Calculated properties

We ran HSE06 on a neutral Si-on-Ni antisite (site 3 of 3) in Ca2Ni4InSi3 [P-4m2] (30-atom cell, from the pure elements) (remark: doubtful: it includes the strain energy of another functional's geometry) and found that its ΔE_f is 0.54 eV.

When the (101) tetragonal Rh2AgSn2 surface [P4/mbm, no. 127] (11.4 Å film) is calculated with r²SCAN, the surface energy γ is 1.26 J m-2.

We ran revPBE0 on a neutral Sb vacancy defect (11-fold site) in orthorhombic Cs2Sb [Pnma, no. 62] (48-atom cell) and found that its net spin magnetisation per cell is 1 Bohr magnetons.

We ran HSE06 on a Zr-on-Ti substitution (14-fold site) in trigonal Ti10Sn7 [P-31m, no. 162] (1 in 20) and found that its near-Fermi-level density of states (DOS, window half-width ≈ 0.4 eV) is 0.602 states/eV per atom.

We ran r²SCAN on neutral Zn on the Mg site in orthorhombic MgZnSiO4 [Pmc2_1, no. 26] (28-atom cell, from the pure elements) and found that its ΔE_f is 2.86 eV.

When a (0001) slab of CoNi2 (about 12 Å thick ({111} on the underlying cubic axes)) is calculated with MVS, the electron work function is 4.88 eV.

When the (11-20) hexagonal RbZnP surface [P-6m2, no. 187] (8.1 Å film) is calculated with HSE06, the calculated band gap is 1.89 eV.

We ran HSEsol on the (10-11) surface of ilmenite-type ZnGeO3 [R-3] (4.1 Å film) and found that its electron affinity is 3.60 eV.

When a neutral As vacancy defect (next to 3 Cu) in hexagonal Sr2AgCuAs2 [P-6m2, no. 187] (24-atom cell) is calculated with r2SCAN+D4 (remark: doubtful: the moment doesn't fit the electron count, so bands are partly filled on this k-mesh), the net spin magnetisation per cell is 0.534 Bohr magnetons and the highest spin moment of any atom is 0.026 Bohr magnetons.

We ran r2SCAN+SOC on the (010) monoclinic Cs2Pb2STe2 surface [C2/m, no. 12] (5.2 Å film) (remark: doubtful: it includes the strain energy of another functional's geometry) and found that its surface energy γ is 0.13 J m-2.

When orthorhombic SnGe13 [Imm2, no. 44] is calculated with SCAN, the near-Fermi-level density of states (DOS, window half-width ≈ 0.4 eV) is 0.035 states/eV per atom.

We ran PBEsol on a Pd-on-Ni substitution (6-fold site) in orthorhombic La7Ni16 [Fmm2, no. 42] (1 in 32) and found that its near-Fermi-level density of states (DOS, window half-width ≈ 0.4 eV) is 0.636 states/eV per atom.

When the (110) tetragonal Y3Ru2Au surface [P4/mmm, no. 123] (12.0 Å film) is calculated with HISS, the calculated band gap is 0.00 eV.

We ran PET-OMAD-S (machine-learned potential) on a La-on-Zr substitution in C15 ZrCo2 (1 in 8) and found that its substitutional energy is 1.38 eV.

We ran HSE06+D3 on In8TeS2Se5 [Pm] and found that its a-axis length is 9.719 angstrom, its length of lattice vector b is 4.028 angstrom, its c lattice constant is 12.74 angstrom, its ρ is 5.184 g/cc, its average nearest-neighbour interatomic distance is 2.607 angstrom and its conventional-cell β is 104.8 deg.

We ran LDA on a (010) slab of Sc6SiSe5 (about 12 Å thick ({110} on the underlying cubic axes), with Al for the outermost Sc) and found that its electron work function is 4.69 eV.

When the (100) surface of Ag2CuSbTe4 [I-42m] (15.5 Å film) is calculated with optPBE-vdW (remark: doubtful: it includes the strain energy of another functional's geometry), the surface energy γ is 0.42 J m-2.

We ran r²SCAN on a neutral Y interstitial in Y3AlO6 [R-3] (40-atom cell) and found that its largest displacement of a host atom is 0.770 angstrom.

We ran MACE-MPA-0 (machine-learned potential) on a Ti-on-Mo substitution in orthorhombic WMoRuNi [Pmm2, no. 25] (1 in 8) and found that its substitutional energy is -0.75 eV.

We ran HSE06 on a neutral Be interstitial in NaLiBe2As2 [P-3m1] (54-atom cell) (remark: doubtful: the moment doesn't fit the electron count, so bands are partly filled on this k-mesh) and found that its calculated largest E_g near the Fermi energy is 1.310 eV, its calculated HOMO-LUMO energy gap ΔE_HL is 0.000 eV, its net spin magnetisation per cell is 0.750 Bohr magnetons and its highest spin moment of any atom is 0.153 Bohr magnetons.

We ran r²SCAN on orthorhombic V5InBC [Imm2, no. 44] and found that its near-Fermi-level density of states (DOS, window half-width ≈ 0.4 eV) is 0.544 states/eV per atom, its VRH shear modulus G is 85.45 GPa, its modulus of elasticity (Hill average) is 223.7 GPa, its mixing enthalpy with respect to Immm V5InC2 and Immm V5InB2 is -7.603 meV per atom, its polycrystalline Poisson's ratio ν (Hill average) is 0.309 and its longitudinal sound velocity v_l (polycrystalline) is 6.862 km s⁻¹.

We ran LDA on the (100) tetragonal Ti4Fe surface [I4/m, no. 87] (14.1 Å film) (remark: doubtful: it includes the strain energy of another functional's geometry) and found that its surface energy γ is 2.45 J m-2.

When Zr4Ir3PtGa2Al2 [Imm2] is calculated with r²SCAN, the ρ is 10.62 g/cc, the average nearest-neighbour interatomic distance is 2.602 angstrom, the a-axis length is 4.360 angstrom, the length of lattice vector b is 12.65 angstrom, the c lattice constant is 7.542 angstrom and the mean Pt–neighbor distance (11 nearest neighbors) is 2.901 angstrom.

We ran r²SCAN on the (100) tetragonal CaRh2GaGe surface [I4mm, no. 107] (6.2 Å film) and found that its electron work function is 4.04 eV.